Computed values

| compound | system | theory | remark | mean ΔE_rxn per molecule [eV] | reaction energy for re-adsorption of the most weakly bound molecule [eV] |
|---|---|---|---|---|---|
| Mo (110), bare | full inhibitor layer of pyridine (bound by pyridine → C5H4N* + ½ H2), A = 1.54 nm², θ = 4.6 molecules nm⁻² | optB88-vdW//r2SCAN+rVV10 | r2SCAN+rVV10 missed its lab check on layers' densities and losses | -1.75 | -1.09 |
| amorphous HfO2 with 6.7 OH per nm² | full inhibitor layer of pinacolborane (bound by HBpin + H* → BC6H12O2* + H2), 1.19 nm² cell, 3.3 molecules per nm² | optB88-vdW//r2SCAN+rVV10 | r2SCAN+rVV10 missed its lab check on layers' densities and losses; one patch of a glass that a learned potential made; sensitive to the site; the full layer is bonded otherwise than a lone molecule | -1.63 | -1.27 |
| amorphous SiO2 with 4.1 OH per nm² | full inhibitor layer of (dimethylamino)dimethyl(octyl)silane (bound by SiMe2(nOct)(NMe2) + H* → SiC10H23* + C2H7N), 1.45 nm² cell, 2.8 molecules per nm² | ωB97M-V//r2SCAN+rVV10 | r2SCAN+rVV10 missed its lab check on layers' densities and losses; one patch of a glass that a learned potential made; the slab has a lower form | -1.33 | -1.48 |
| W (110), bare | full inhibitor layer of butyl(dimethylamino)dimethylsilane (bound by SiMe2(nBu)(NMe2) → SiC8H20N* + ½ H2), A = 1.48 nm², θ = 2.0 molecules nm⁻² | rev-vdW-DF2//r2SCAN+rVV10 | r2SCAN+rVV10 missed its lab check on layers' densities and losses | -1.25 | -0.73 |
| a-Al2O3 with a surface OH coverage of 7.2 per nm² | full inhibitor layer of isopropanol (bound by iPrOH + OH* → C3H7O* + H2O), A = 1.11 nm², θ = 3.6 molecules nm⁻² | optB88-vdW//r2SCAN+rVV10 | r2SCAN+rVV10 missed its lab check on layers' densities and losses; one patch of a glass that a learned potential made; the slab has a lower form | -0.33 | -0.26 |
| Ru (0001), bare | full inhibitor layer of thiophene (bound by thiophene → C4H4S*), A = 1.57 nm², θ = 2.5 molecules nm⁻² | optB88-vdW//r2SCAN+rVV10 | r2SCAN+rVV10 missed its lab check on layers' densities and losses; a denser layer of further products may form | -3.10 | -2.11 |
| Cu (111), bare | full inhibitor layer of benzotriazole (bound by benzotriazole → C6H4N3* + ½ H2), A = 1.48 nm², θ = 4.7 molecules nm⁻² | rev-vdW-DF2//r2SCAN+rVV10 | r2SCAN+rVV10 missed its lab check on layers' densities and losses | -0.91 | -0.62 |
| pristine TiN(100) | full inhibitor layer of butylsilane (bound by SiH3(nBu) → SiC4H11* + ½ H2), A = 1.78 nm², θ = 5.6 molecules nm⁻² | rev-vdW-DF2//r2SCAN+rVV10 | r2SCAN+rVV10 missed its lab check on layers' densities and losses; its electronic state is in doubt; the full layer is unfavourable at 200 °C and 100 Pa | -0.41 | -0.28 |
| NH2/NH-terminated amorphous Si3N4 (4.3 NH2/nm², 4.3 NH/nm²) | full inhibitor layer of pinacolborane (bound by HBpin + H* → BC6H12O2* + H2), A = 1.16 nm², θ = 1.7 molecules nm⁻² | optB88-vdW//r2SCAN+rVV10 | r2SCAN+rVV10 missed its lab check on layers' densities and losses; one patch of a glass that a learned potential made; the slab has a lower form | -1.38 | -1.43 |